DFT results

monoclinic K2MoO4(20-1) surface [C2/m], top layer K, then O, from the bulk band edges
functional: r²SCAN
valence band maximum below the vacuum level: 5.10 eV

tetragonal Ag2CuPS4(001) surface [I-4], top layer Ag (out of AgCu), then 2 S, from the bulk band edges
functional: HSE06
valence band maximum below the vacuum level: 5.53 eV

orthorhombic AgCuPO4(001) surface [Pbca], top layer Ag, then O, from the bulk band edges
functional: r²SCAN
valence band maximum below the vacuum level: 6.11 eV

inverse spinel Zn2SnO4(001) surface [Imma], top layer Zn, then 2 O, from the bulk band edges
functional: HSE06
valence band maximum below the vacuum level: 6.67 eV
experiment: Zn2SnO4 (Fd-3m): ionisation energy = 7.94 eV

minrecordite CaZn(CO3)2(0001) surface, top layer a half layer of Zn, then CO3, from the bulk band edges
functional: HSE06
valence band maximum below the vacuum level: 7.53 eV

monoclinic Sr2LaSbO6(10-1) surface [P2_1/c], top layer O, then O and O, from the bulk band edges
functional: HSE06
valence band maximum below the vacuum level: 6.37 eV

Ca2Sn3O8 [C2/m], (001) surface, ending in Ca over 2 O, from the bulk band edges
functional: HSE06
valence band maximum below the vacuum level: 6.68 eV

ringwoodite (Mg2SiO4), (110) face, top layer a half layer of MgO2, then MgSiO2, from the bulk band edges
functional: r²SCAN
valence band maximum below the vacuum level: 6.32 eV

orthorhombic SrCuScTe2S(130) surface [Cmcm], top layer Cu, then SrS, from the bulk band edges
functional: HSE06
valence band maximum below the vacuum level: 4.61 eV

monoclinic SmMoO4F(010) surface [P2_1/c], top layer O, then O, from the bulk band edges
functional: HSE06
remark: 4f levels left out
valence band maximum below the vacuum level: 9.89 eV

monoclinic La3SbO3(10-2) surface [C2/m], top layer 2 O, then LaO, from the bulk band edges
functional: HSE06
valence band maximum below the vacuum level: 3.09 eV

orthorhombic Ag2CdGeS4(100) surface [Pna2_1], top layer AgCdS2, then GeS, from the bulk band edges
functional: HSE06
valence band maximum below the vacuum level: 6.54 eV

SrCoF5 [C2/c], (110) surface, ending in F over F and Sr, from the bulk band edges
functional: r2SCAN+U
valence band maximum below the vacuum level: 8.60 eV

calcite-type VBO3(10-14) surface [R-3c], top layer O, then VBO, from the bulk band edges
functional: HSE06
valence band maximum below the vacuum level: 6.84 eV

4H-Ge(10-11) surface, top layer Ge, then Ge and Ge, from the bulk band edges
functional: HSE06
valence band maximum below the vacuum level: 4.57 eV
experiment: Ge (Fd-3m): ionisation energy = 4.8 eV (photoelectric threshold)

Al5O6(BO3) [Cmc21], (110) surface, ending in B over O, from the bulk band edges
functional: r²SCAN
valence band maximum below the vacuum level: 8.39 eV

rhombohedral Ca4PdO6(11-20) surface [R-3c], top layer Ca2O2, then Ca, from the bulk band edges
functional: HSE06
valence band maximum below the vacuum level: 5.25 eV

Zr2O(AsO4)2 [C2/m], (001) surface, ending in ZrO3 over OAs, from the bulk band edges
functional: HSE06
valence band maximum below the vacuum level: 7.78 eV

orthorhombic CsAuTe(001) surface [Pmma], top layer CsTe, then 2 Au, from the bulk band edges
functional: HSE06
valence band maximum below the vacuum level: 3.98 eV

GaSbS3 [Pnma], (111) surface, ending in S (out of GaS) over GaS, SbS, Ga (out of GaS) and S, from the bulk band edges
functional: r2SCAN+rVV10
valence band maximum below the vacuum level: 6.32 eV

tetragonal Ag2PdF4(101) surface [I4/mmm], top layer AgF2, then Pd, from the bulk band edges
functional: r²SCAN
valence band maximum below the vacuum level: 6.45 eV

TlNO3-III [Pnma], (011) surface, ending in O over N and O, from the bulk band edges
functional: r²SCAN
valence band maximum below the vacuum level: 6.72 eV

orthorhombic Ba2Si(101) surface [Pnma], top layer BaSi, then Ba, from the bulk band edges
functional: r²SCAN
valence band maximum below the vacuum level: 2.30 eV

monoclinic Y7ScO12(110) surface [C2/c], top layer YO2, then Sc2O2, from the bulk band edges
functional: r²SCAN
valence band maximum below the vacuum level: 5.66 eV

Ag3Cu3P2S8 [P1], (010) surface, ending in 2 S over AgCu, from the bulk band edges
functional: r²SCAN
valence band maximum below the vacuum level: 5.28 eV

SrRu2O6 [P63/mcm], (10-10) surface, ending in half a plane of SrO2 over Ru, from the bulk band edges
functional: HSE06
valence band maximum below the vacuum level: 6.97 eV

tetragonal YNbO4(001) surface [I4_1/a], top layer 2 O, then YNb, from the bulk band edges
functional: r²SCAN
valence band maximum below the vacuum level: 7.72 eV

Ba3Zn6Si4TeO20 [C2/m], (110) surface, ending in O over Zn (out of ZnO) and O, from the bulk band edges
functional: r²SCAN
valence band maximum below the vacuum level: 6.61 eV

monoclinic Ag2PbO2(20-1) surface [C2/c], top layer a half layer of PbO2, then 2 Ag, from the bulk band edges
functional: HSE06
valence band maximum below the vacuum level: 5.92 eV

hexagonal BaSn3O4(21-30) surface [P-62c], top layer Sn, then Sn, SnO2 (out of Sn2O2) and 2 O, from the bulk band edges
functional: HSE06
valence band maximum below the vacuum level: 5.32 eV

monoclinic Ca2V2O7(001) surface [C2/m], top layer a half layer of Ca, then 2 O, from the bulk band edges
functional: HSE06
valence band maximum below the vacuum level: 8.71 eV

LiScSi2O6 pyroxene(100) surface [C2/c], top layer a half layer of O, then O, Si, a half layer of O and LiSc, from the bulk band edges
functional: r²SCAN
valence band maximum below the vacuum level: 8.48 eV